First-principles data

Compound & Symmetry & System & Functional & Result & lab value \\
\hline
C$_{14}$H$_{22}$CuN$_{4}$ & P$\bar{1}$ & - & r2SCAN+D3(BJ)-ATM & net spin moment 0.0 μB per atom & - \\
ordered Sn$_{0.1}$Ge$_{0.3}$Si$_{0.6}$ & Imm2 & +0.75% shear strain between [001] and [010] & MACE-MPA-0 (machine-learned potential) & total energy per atom referenced to zero strain 0.151 meV/atom; tangential stress 0.289 GPa & - \\
tetragonal strontium tungsten oxide & - & +3% uniaxial strain along [110], other dimensions held & HSE & calculated band gap E$_{g}$ 6.1 eV & - \\
α-cristobalite germanium(IV) oxide & - & - & HSE & density ρ 3.709 g/cc; average nearest-neighbour interatomic distance 1.738 angstrom; lattice parameter along the a axis 5.092 angstrom; unit cell dimension c 7.228 angstrom; average distance from the Ge site to its 4 nearest neighbors 1.740 angstrom & a = 4.99, c = 7.06 Å (α-cristobalite type); GeO2 (rutile structure, P42/mnm): density = 6.279 g/cm³ (298 K) \\